Task: estimate the PBEsol result for N diffusion along the coincidence-site-lattice interface between Cu(111) and O-terminated α-quartz SiO2(0001) (4:1 surface unit cells, twist angle 0°, in-plane strain in SiO2 of 2.8% and 2.8%) (remark: the same calculation in r2SCAN missed its lab check; an idealized interface; some host atoms leave their sites in the lowest form).
Answer: E(N_i) − E(most stable N state there) 0.30 eV